First-principles data

otherwise clean Si(001)-(2×1) surface, band of the Si-H stretch of SiH bonded to three Si (2 modes per cell) at the reacting site before the step H* + H* → H2(g) (at the two atoms of one dimer (Si-H and Si-H)), in-plane cell area of 2.4 nm² by rev-vdW-DF2 => mean length of the bonds involved in the stretch 1.504 angstrom
bare α-quartz SiO2(0001), closed by siloxane bridges, band of the antisymmetric Hf-N stretch of N bonded to two C and Hf (mixed with the rock of CH3 bonded to C; skeletal bend at N bonded to two C and Hf; 2 modes per cell) at the reacting site after the step Hf(NEtMe)4 → Hf(NEtMe)3* + NEtMe*, 1.4 nm² cell by r2SCAN+rVV10 (remark: the product may have lower forms) => mean length of the bonds involved in the stretch 2.044 angstrom, bond-parallel Cartesian force constant k$_∥$ between the two bonded atoms 17.6 eV/Å², contribution of the assigned motion to the band 29 %